DFT results

Formula, Space group, Theory, Result
Li-Au-Sn compound LiAuSn, F-43m, "r2SCAN, for the best-conducting or the mean polarisation", lowest plasmon energy ħω_p (highest-conductivity or averaged polarization) 3.31 eV
KAuF2, I4/mcm, r2SCAN+rVV10, total magnetic moment per atom 0.00 μB/atom
lithium osmium beryllium silicide (LiOsBe3Si), R3m, PBEsol, formation energy from the elements -0.26 eV atom⁻¹
cesium lithium rhodium fluoride (Cs2LiRhF6), P-3m1, r2SCAN+rVV10, formation energy from the elements -2.69 eV atom⁻¹
AuI2Cl, C2/m, r2SCAN+rVV10, mean atomic volume 35.9 Å³/atom
barium germanide (Ba5Ge3), I4/mcm, "r2SCAN, from the Fermi surface", average plasma frequency ω_p 1.32 eV
LaPS4, I41/acd, r2SCAN+rVV10, formation energy from the elements -1.33 eV atom⁻¹
rock-salt CdTe, Fm-3m, r2SCAN+rVV10, total magnetic moment per atom 0.00 μB/atom
Pb3InS3I, P3m1, r2SCAN+rVV10, theoretical E_gap 0.52 eV
lithium hafnium nitride (LiHf2N3), Cmcm, r2SCAN, electron effective mass m* 0.40 m0
Zr5Ge3B, C2/m, r2SCAN, total magnetic moment per atom 0.00 μB/atom
FrBaP, R-3m, r2SCAN+rVV10, mean atomic volume 43.7 Å³/atom
rocksalt titanium(III) nitride, -, "r2SCAN, for the best-conducting or the mean polarisation", lowest plasmon energy ħω_p (highest-conductivity or averaged polarization) 2.74 eV
AgCuI2, Pccm, r2SCAN, electron effective mass m* 0.25 m0
barium rhenium phosphide (BaRe2P2), I4/mmm, r2SCAN, density 9.28 g/cm^3; energy above the convex hull of competing phases 48 meV atom⁻¹; cohesive energy 5.41 eV atom⁻¹; electronic density of states at the Fermi level N(E_F) 0.62 per eV per atom
potassium palladium arsenide (KPd2As2), C2/m, r2SCAN, r2SCAN resistivity of a square wire of width 8 nm at 300 K 36.5 micro-ohm cm